{"compound": "diamond-cubic Ge", "space_group": "Fd-3m", "system": "Al on Ge's site next to a vacancy of Ge, at the measured lattice, charge -3", "method": "DFT-r2SCAN", "average net Bader charge of 6 germanium atoms at a distance of 2.7 Å from the defect centre [e]": -0.24, "average net Bader charge of 5 germanium atoms at a distance of 4.2 Å from the defect centre [e]": -0.04, "average net Bader charge of 6 germanium atoms at a distance of 4.8 Å from the defect centre [e]": 0.00}